Computed values

Task: estimate the r²SCAN result for one N atom replacing one O atom in amorphous In-Zn oxide (In:Zn atomic ratio 2:1) (O site, d(O–Zn) = 1.94, 2.03 Å and d(O–In) = 2.19, 2.20 Å in the pristine structure) (remark: a learned potential made the glass; not checked against measurements, and a related check on crystals missed; one site in one model; in a larger cell the conduction band may take its electrons).
Answer: transition level above valence band (+1/-1) 0.54 eV

Task: estimate the PBEsol on r2SCAN geometries result for an extra Cu atom in hydrogenated amorphous silicon, with 10% H (mean over cells' lowest sites) (remark: not checked against measurements; a learned potential made the glass).
Answer: transition level above valence band (+1/-1) 0.61 eV

Task: estimate the HSE06 result for interstitial O in amorphous In-Ga-Zn-O with an In:Ga:Zn atomic ratio of 5:1:3 (mean of the values at the individual sites) (remark: a learned potential made the glass; not checked against measurements, and a related check on crystals missed).
Answer: transition level above valence band (0/-2) 1.41 eV

Q: What does HSE06 give for interstitial P in wurtzite GaN (space group P63mc) (remark: a lower state may be missing; the host's gap may be too narrow; this method missed its lab check)?
A: The transition level above valence band (+3/+1) is 1.59 eV, the transition level below conduction band (+3/+1) is 1.62 eV, the transition level above valence band (+1/0) is 1.79 eV, the transition level below conduction band (+1/0) is 1.42 eV, the transition level above valence band (0/-1) is 2.82 eV and the transition level below conduction band (0/-1) is 0.39 eV.

Q: What does HSE06 give for Mo on Ge's site in alpha-GeTe (space group R3m) (remark: spin-orbit coupling matters here, and is left out; a less sure level; may be too deep; less sure for a partly filled d or f shell; this method missed its lab check)?
A: The transition level above valence band (+1/0) is 0.54 eV and the transition level below conduction band (+1/0) is 0.19 eV.

Task: estimate the HSE06 result for vanadium on Hf's site in free-standing monolayer 1T-HfS2 (remark: such values missed their lab check).
Answer: transition level above valence band (+2/0) -0.01 eV, transition level below conduction band (+2/0) 2.20 eV and transition level relative to the vacuum level (+2/0) -7.07 eV

Q: What does DD-r2SCAN give for interstitial Fe (Fe_i) in quartz (silica) (space group P3221) (M_tot = 3 μ_B at q = -1, M_tot = 2 μ_B at q = -2, metastable state at q = -2)?
A: The transition level above valence band (-1/-2) is 9.46 eV and the transition level below conduction band (-1/-2) is 1.12 eV.

Q: What does DD-r2SCAN give for a Hg-for-Si substitution (HgSi) in 4H-silicon carbide (at the h site of Si, total magnetic moment 1 μ_B for q = -1 and 0 μ_B for q = -2)?
A: The transition level above valence band (-1/-2) is 1.72 eV and the transition level below conduction band (-1/-2) is 1.78 eV.

Task: estimate the HSE06 (relaxed in HSE06) result for oxygen interstitial (O_i) in amorphous In-Ga oxide with In:Ga = 2:1 (site forming a peroxide in charge state 0, one O bonded to Ga (1.90 Å) and In (2.28 Å), the other to Ga (1.89 Å) and In (2.48 Å)) (remark: a learned potential made the glass; not checked against measurements, and a related check on crystals missed; one site in one model; the glass itself moved as HSE06 relaxed it).
Answer: transition level above valence band (0/-2) 1.60 eV

Task: estimate the DD-RSH-CAM result for interstitial Zn (Zn_i) in hexagonal lanthana (remark: a lower state may be missing; r2SCAN misplaces the host's 4f levels; a charge may not be stable; the host's gap may be too wide; this method missed its lab check).
Answer: transition level above valence band (-3/-4) 6.26 eV and transition level below conduction band (-3/-4) 0.03 eV

Q: What does HSE06 give for N on O's site in amorphous In-Ga-Zn oxide (In:Ga:Zn = 2:2:1) (mean over sites) (remark: a learned potential made the glass; not checked against measurements, and a related check on crystals missed)?
A: The transition level above valence band (+1/-1) is 1.64 eV.

Task: estimate the DD-RSH-CAM + a hydrogenic model with r2SCAN's band mass result for interstitial Li (Li_i) in trigonal tellurium (remark: an unsure finite-size correction; a lower state may be missing; spin-orbit coupling matters here, and is left out; this method missed its lab check).
Answer: transition level above valence band (+1/0) 0.44 eV and transition level below conduction band (+1/0) 0.00 eV

Task: estimate the dielectric-dependent range-separated hybrid r2SCAN result for CH on S's site in free-standing monolayer 1T-SnS2 (remark: such values missed their lab check).
Answer: transition level above valence band (+1/-1) 1.67 eV, transition level below conduction band (+1/-1) 1.92 eV and transition level relative to the vacuum level (+1/-1) -6.36 eV

Task: estimate the G0W0@r2SCAN + r2SCAN relaxation energies result for interstitial Si (Si_i) in rhombohedral yttrium oxyfluoride (space group R-3m) (remark: a lower state may be missing; the host's gap may be too narrow; not converged with the cell's size; not checked against measurements).
Answer: transition level above valence band (+2/0) 5.37 eV

Q: What does DD-r2SCAN give for a Sr-for-Hf substitution (SrHf) in monoclinic hafnia (space group P21/c) (M_tot = 0 μ_B at q = 0, M_tot = 1 μ_B at q = -1, metastable state at q = 0) (remark: one charge is never the lowest (negative U))?
A: The transition level above valence band (0/-1) is 1.45 eV and the transition level below conduction band (0/-1) is 5.13 eV.

Task: estimate the r2SCAN+rVV10+SOC result for an in-plane O divacancy in free-standing monolayer SnO (remark: an unsure charge correction; such values missed their lab check).
Answer: transition level above valence band (+2/+1) 0.76 eV, transition level below conduction band (+2/+1) 2.64 eV and transition level relative to the vacuum level (+2/+1) -5.10 eV

Task: estimate the dielectric-dependent range-separated hybrid r2SCAN result for NO_Se defect in free-standing single-layer 2H-MoSe2 (remark: the same atoms are lower as another defect; such values missed their lab check).
Answer: transition level above valence band (+1/0) 0.33 eV, transition level below conduction band (+1/0) 2.10 eV, transition level relative to the vacuum level (+1/0) -5.65 eV, transition level above valence band (0/-1) 1.35 eV, transition level below conduction band (0/-1) 1.09 eV and transition level relative to the vacuum level (0/-1) -4.64 eV

Task: estimate the rev-vdW-DF2 result for S_W in free-standing monolayer 2H-WS2 (remark: an unsure charge correction; such values missed their lab check).
Answer: transition level above valence band (-1/-2) 2.49 eV, transition level below conduction band (-1/-2) -0.63 eV and transition level relative to the vacuum level (-1/-2) -3.44 eV

Task: estimate the G0W0@r2SCAN + r2SCAN relaxation energies result for an In-for-Mg substitution (InMg) in rutile magnesium fluoride (space group P42/mnm) (remark: the host's gap may be too narrow; not converged with the cell's size; not checked against measurements).
Answer: transition level above valence band (+1/0) 8.60 eV and transition level above valence band (0/-1) 8.70 eV

Task: estimate the HSE06 result for interstitial B (B_i) in carbon (space group Fd-3m) (global-minimum configuration found for each charge state) (remark: a doubtful state).
Answer: transition level above valence band (+1/0) 1.22 eV, pressure coefficient of the transition level's height above the valence band (+1/0) 3 meV/GPa and pressure coefficient of the transition level's depth below the conduction band (+1/0) 3 meV/GPa

Q: What does r2SCAN with HSE06 band edges give for a Cl-for-C substitution (ClC) in boron carbide (space group Cm) (at the 2a Wyckoff position with 4 B nearest neighbours, average distance 1.56 Å) (remark: the host's gap may be too narrow)?
A: The transition level above valence band (+2/+1) is 1.28 eV, the transition level below conduction band (+2/+1) is 2.52 eV, the transition level above valence band (+1/0) is 2.20 eV and the transition level below conduction band (+1/0) is 1.60 eV.

Task: estimate the r2SCAN+rVV10+SOC result for Ti on Zr's site in free-standing monolayer 1T-ZrSe2 (remark: such values missed their lab check).
Answer: transition level above valence band (+2/0) -0.73 eV, transition level below conduction band (+2/0) 1.42 eV, transition level relative to the vacuum level (+2/0) -6.56 eV, transition level above valence band (0/-1) 0.72 eV, transition level below conduction band (0/-1) -0.03 eV and transition level relative to the vacuum level (0/-1) -5.11 eV

Q: What does DD-RSH-CAM give for a Ru-for-Mo substitution (RuMo) in molybdenite (molybdenum disulphide) (space group P63/mmc) (remark: less sure for a partly filled d or f shell)?
A: The transition level above valence band (+1/0) is 0.35 eV and the transition level below conduction band (+1/0) is 1.12 eV.

Q: What does DD-r2SCAN give for a Nb-for-Si substitution (NbSi) in β-silicon nitride (global-minimum configuration found for each charge state) (remark: not checked against measurements)?
A: The transition level above valence band (0/-1) is 4.44 eV, the pressure coefficient of the transition level's height above the valence band (0/-1) is 9 meV/GPa and the pressure coefficient of the transition level's depth below the conduction band (0/-1) is 5 meV/GPa.

Task: estimate the DD-RSH-CAM result for Se on O's site in cubic Y2O3 (space group Ia-3) (remark: an unsure finite-size correction; the carriers may be the host's own; a charge may not be stable; the host's gap may be too wide).
Answer: transition level above valence band (+6/+4) 1.81 eV and transition level below conduction band (+6/+4) 5.27 eV

Task: estimate the HSE06 result for an Y-for-Zr substitution (YZr) in HZO (space group P21) (alloy with an ordered atomic arrangement) (remark: the host's gap may be too narrow; not checked against measurements).
Answer: transition level above valence band (+1/-1) 0.80 eV and transition level below conduction band (+1/-1) 4.95 eV

Q: What does HISS give for a Pt substitutional (PtGe) in germanium (total magnetic moment 0 μB for q = 0 and 1 μB for q = -1) (remark: the spin is unsure; this method missed its lab check)?
A: The transition level above valence band (0/-1) is 0.57 eV and the transition level below conduction band (0/-1) is 0.49 eV.
As measured, Ge (Fd-3m) has a defect level above the valence band of 0.2 eV (for Pt, acceptor) and a defect level below the conduction band of 0.12 eV (for Pt, acceptor).

Task: estimate the r2SCAN with HSE06 band edges + a polaron self-interaction correction result for a Na-for-In substitution (NaIn) in indium gallium zinc oxide (space group R3m) (remark: the host's gap may be too narrow; the carriers probably lie mostly on the host's atoms).
Answer: transition level above valence band (-1/-2) 1.09 eV and transition level below conduction band (-1/-2) 1.94 eV

Q: What does HSE06 give for an As-for-Ge substitution (AsGe) in α-quartz germania (remark: the host's gap may be too narrow; this method missed its lab check)?
A: The transition level above valence band (+1/-1) is 4.45 eV and the transition level below conduction band (+1/-1) is 1.41 eV.

Q: What does r2SCAN+rVV10+SOC give for an adatom of H on the Se face on free-standing monolayer MoSSe (Janus 2H) (remark: the same atoms are lower as another defect; such values missed their lab check)?
A: The transition level above valence band (+1/0) is 0.59 eV, the transition level below conduction band (+1/0) is 1.01 eV, the transition level relative to the vacuum level (+1/0) is -5.23 eV, the transition level above valence band (0/-1) is 1.49 eV, the transition level below conduction band (0/-1) is 0.11 eV and the transition level relative to the vacuum level (0/-1) is -4.33 eV.

Q: What does G0W0@r2SCAN + r2SCAN relaxation energies give for a F-for-Se substitution (FSe) in zinc selenide (remark: the host's gap may be too narrow; not converged with the cell's size; not checked against measurements)?
A: The transition level above valence band (+1/-1) is 2.29 eV.

Task: estimate the r2SCAN with HSE06 band edges result for interstitial Ar (Ar_i) in α-aluminum oxide (remark: the carriers may be the host's own; a lower state may be missing; the guest may have taken a host atom's site; the host's gap may be too narrow; the carriers probably lie mostly on the host's atoms).
Answer: transition level above valence band (+2/0) 2.55 eV and transition level below conduction band (+2/0) 5.56 eV